r2SCAN shifted to the HSE06 gap gives Sr3GeO5 (P-43m, cubic) a refractive index at long wavelengths of 1.76, an electronic permittivity of 3.11, a refractive index at 589 nm of 1.79, a Abbe number of 38, an onset of direct absorption at 1 per μm of 3.91 eV and a calculated onset above band gap of 0.07 eV. r2SCAN shifted to the HSE06 gap gives CsCuF4 (I4/mcm) a refractive index at long wavelengths of 1.54, an electronic permittivity of 2.36, a refractive index at 589 nm of 1.56, a birefringence at long wavelengths of 0.104, a birefringence at 589 nm of 0.117 and a Abbe number of 29. r2SCAN+rVV10 shifted to the HSE06 gap predicts that Ba3SnP3 (P2_1/c, monoclinic) has a refractive index at long wavelengths of 3.04, an electronic permittivity of 9.24, a refractive index at 589 nm of 3.37, a birefringence at long wavelengths of 0.037, a birefringence at 589 nm of 1.294 and an onset of direct absorption at 1 per μm of 1.42 eV. r2SCAN+rVV10 shifted to the HSE06 gap gives Sr2SnSe4 (P2_1/c, monoclinic) a refractive index at long wavelengths of 2.50, an electronic permittivity of 6.23, a refractive index at 589 nm of 2.83, a birefringence at long wavelengths of 0.170, a birefringence at 589 nm of 0.374 and an onset of direct absorption at 1 per μm of 2.18 eV. r2SCAN+rVV10 shifted to the HSE06 gap predicts that AgIO2F2 (Cmcm, orthorhombic) has a refractive index at long wavelengths of 1.88, an electronic permittivity of 3.53, a refractive index at 589 nm of 1.93, a birefringence at long wavelengths of 0.122, a birefringence at 589 nm of 0.134 and a Abbe number of 24. r2SCAN shifted to the HSE06 gap gives K3TlSc2O6 (C2/m, monoclinic) a refractive index at long wavelengths of 1.96, an electronic permittivity of 3.84, a refractive index at 589 nm of 2.01, a birefringence at long wavelengths of 0.129, a birefringence at 589 nm of 0.150 and a Abbe number of 23. r2SCAN shifted to the HSE06 gap predicts that SrAgF4 (I4/mcm, tetragonal) has a refractive index at long wavelengths of 1.60, an electronic permittivity of 2.57, a refractive index at 589 nm of 1.64, a birefringence at long wavelengths of 0.076, a birefringence at 589 nm of 0.101 and a Abbe number of 17. r2SCAN+rVV10 shifted to the HSE06 gap gives Au3VTe4 (P-43m) a refractive index at long wavelengths of 3.53, an electronic permittivity of 12.4, a refractive index at 589 nm of 3.38, an onset of direct absorption at 1 per μm of 1.48 eV, a calculated onset above band gap of 0.57 eV and an onset of direct absorption at 10 per μm of 1.66 eV. r2SCAN shifted to the HSE06 gap with spin–orbit coupling gives FePtSb6 (C2/m, monoclinic) a refractive index at long wavelengths of 4.78, an electronic permittivity of 22.9, a refractive index at 589 nm of 5.87, a birefringence at long wavelengths of 0.215, a birefringence at 589 nm of 0.246 and an onset of direct absorption at 1 per μm of 0.52 eV. r2SCAN+U shifted to the HSE06 gap gives Na2MnFe2(PO4)3 (C2/c, monoclinic) a refractive index at long wavelengths of 2.05, an electronic permittivity of 4.19, a refractive index at 589 nm of 1.57, a birefringence at long wavelengths of 0.506, a birefringence at 589 nm of 0.316 and an onset of direct absorption at 1 per μm of 1.10 eV. r2SCAN+rVV10 shifted to the HSE06 gap gives ZrSe2Cl12 (Fdd2) a refractive index at long wavelengths of 2.09, an electronic permittivity of 4.36, a refractive index at 589 nm of 2.19, a birefringence at long wavelengths of 0.035, a birefringence at 589 nm of 0.039 and a Abbe number of 15. r2SCAN shifted to the HSE06 gap predicts that Ba2HfOS3 (Immm, orthorhombic) has a refractive index at long wavelengths of 2.30, an electronic permittivity of 5.29, a refractive index at 589 nm of 2.42, a birefringence at long wavelengths of 0.144, a birefringence at 589 nm of 0.197 and an onset of direct absorption at 1 per μm of 2.85 eV. r2SCAN+U shifted to the HSE06 gap predicts that Ca6Co3RhO12 (P-1, triclinic) has a refractive index at long wavelengths of 2.86, an electronic permittivity of 8.18, a refractive index at 589 nm of 1.76, a birefringence at long wavelengths of 0.984, a birefringence at 589 nm of 1.396 and an onset of direct absorption at 1 per μm of 0.89 eV. r2SCAN shifted to the HSE06 gap gives Ba2AmTaO6 (R-3, rhombohedral) a refractive index at long wavelengths of 2.02, an electronic permittivity of 4.07, a refractive index at 589 nm of 2.07, a birefringence at long wavelengths of 0.015, a birefringence at 589 nm of 0.014 and a Abbe number of 23. r2SCAN shifted to the HSE06 gap predicts that Cs2Hf2O5 (C2/m) has a refractive index at long wavelengths of 1.80, an electronic permittivity of 3.24, a refractive index at 589 nm of 1.83, a birefringence at long wavelengths of 0.100, a birefringence at 589 nm of 0.106 and a Abbe number of 45. r2SCAN+rVV10 shifted to the HSE06 gap predicts that TlHgScBr6 (P312) has a refractive index at long wavelengths of 2.07, an electronic permittivity of 4.30, a refractive index at 589 nm of 2.19, a birefringence at long wavelengths of 0.037, a birefringence at 589 nm of 0.054 and a Abbe number of 11. r2SCAN+U shifted to the HSE06 gap predicts that Ba2CoMoO6 (Fm-3m, cubic) has a refractive index at long wavelengths of 2.33, an electronic permittivity of 5.41, a refractive index at 589 nm of 2.47, a Abbe number of 11, an onset of direct absorption at 1 per μm of 3.05 eV and a calculated onset above band gap of 0.28 eV. r2SCAN shifted to the HSE06 gap gives Ac4O2Se3F2 (P-3m1) a refractive index at long wavelengths of 2.20, an electronic permittivity of 4.84, a refractive index at 589 nm of 2.28, a birefringence at long wavelengths of 0.064, a birefringence at 589 nm of 0.072 and a Abbe number of 20. r2SCAN shifted to the HSE06 gap gives CaCuCrSe3 (P21/m) a refractive index at long wavelengths of 3.00, an electronic permittivity of 8.99, a refractive index at 589 nm of 3.72, a birefringence at long wavelengths of 0.205, a birefringence at 589 nm of 0.534 and an onset of direct absorption at 1 per μm of 1.33 eV. r2SCAN shifted to the HSE06 gap predicts that Mg2InOsO6 (R3, rhombohedral) has a refractive index at long wavelengths of 2.15, an electronic permittivity of 4.61, a refractive index at 589 nm of 2.26, a birefringence at long wavelengths of 0.040, a birefringence at 589 nm of 0.069 and an onset of direct absorption at 1 per μm of 2.76 eV. r2SCAN+U shifted to the HSE06 gap predicts that KCoB4O6F3 (P2_1/c, monoclinic) has a refractive index at long wavelengths of 1.57, an electronic permittivity of 2.46, a refractive index at 589 nm of 1.58, a birefringence at long wavelengths of 0.027, a birefringence at 589 nm of 0.027 and a Abbe number of 87. r2SCAN+rVV10 shifted to the HSE06 gap gives Fr2Ga2As2O (C2/m) a refractive index at long wavelengths of 2.62, an electronic permittivity of 6.84, a refractive index at 589 nm of 2.99, a birefringence at long wavelengths of 0.445, a birefringence at 589 nm of 0.847 and an onset of direct absorption at 1 per μm of 1.90 eV. r2SCAN shifted to the HSE06 gap gives SrInTaO5 (C2/c, monoclinic) a refractive index at long wavelengths of 1.93, an electronic permittivity of 3.74, a refractive index at 589 nm of 1.98, a birefringence at long wavelengths of 0.022, a birefringence at 589 nm of 0.027 and a Abbe number of 31. r2SCAN+rVV10 shifted to the HSE06 gap gives Cs5AtCl4 (I4/m, tetragonal) a refractive index at long wavelengths of 1.63, an electronic permittivity of 2.66, a refractive index at 589 nm of 1.66, a birefringence at long wavelengths of 0.002, a birefringence at 589 nm of 0.002 and a Abbe number of 35. r2SCAN+U shifted to the HSE06 gap predicts that ZnMoF5 (C2/c, monoclinic) has a refractive index at long wavelengths of 1.58, an electronic permittivity of 2.49, a refractive index at 589 nm of 1.59, a birefringence at long wavelengths of 0.027, a birefringence at 589 nm of 0.028 and a Abbe number of 52. r2SCAN shifted to the HSE06 gap predicts that Ba8Bi4Zr3O24 (I4/mmm, tetragonal) has a refractive index at long wavelengths of 2.06, an electronic permittivity of 4.22, a refractive index at 589 nm of 2.11, a birefringence at long wavelengths of 0.005, a birefringence at 589 nm of 0.006 and a Abbe number of 26. In experiments on PbSO4 (Pnma), the refractive index is 1.89 (anglesite, at 589 nm) and the size of the birefringence is 0.017 (anglesite, single crystal, at 589 nm). r2SCAN shifted to the HSE06 gap predicts that barite-type plumbous sulfate has a refractive index at long wavelengths of 1.87, an electronic permittivity of 3.51, a refractive index at 589 nm of 1.90, a birefringence at long wavelengths of 0.024, a birefringence at 589 nm of 0.025 and a Abbe number of 45. r2SCAN+rVV10 shifted to the HSE06 gap predicts that SrPd2F6 (C2/m, monoclinic) has a refractive index at long wavelengths of 1.81, an electronic permittivity of 3.28, a refractive index at 589 nm of 1.95, a birefringence at long wavelengths of 0.489, a birefringence at 589 nm of 0.713 and an onset of direct absorption at 1 per μm of 2.77 eV. r2SCAN+rVV10 shifted to the HSE06 gap predicts that Sr6Si2NH (P2_1/c, monoclinic) has a refractive index at long wavelengths of 3.22, an electronic permittivity of 10.4, a refractive index at 589 nm of 4.14, a birefringence at long wavelengths of 0.061, a birefringence at 589 nm of 0.132 and an onset of direct absorption at 1 per μm of 1.32 eV. r2SCAN+rVV10 shifted to the HSE06 gap predicts that TlSeS2 (P1, triclinic) has a refractive index at long wavelengths of 2.74, an electronic permittivity of 7.53, a refractive index at 589 nm of 3.58, a birefringence at long wavelengths of 0.255, a birefringence at 589 nm of 1.078 and an onset of direct absorption at 1 per μm of 1.95 eV. r2SCAN+rVV10 shifted to the HSE06 gap gives Cs2NaInBr4 (P2/m, monoclinic) a refractive index at long wavelengths of 1.82, an electronic permittivity of 3.31, a refractive index at 589 nm of 1.88, a birefringence at long wavelengths of 0.020, a birefringence at 589 nm of 0.017 and a Abbe number of 18. r2SCAN+rVV10 shifted to the HSE06 gap predicts that C2H10CdCl4N2 (P21/c) has a refractive index at long wavelengths of 1.71, an electronic permittivity of 2.91, a refractive index at 589 nm of 1.73, a birefringence at long wavelengths of 0.019, a birefringence at 589 nm of 0.020 and a Abbe number of 42.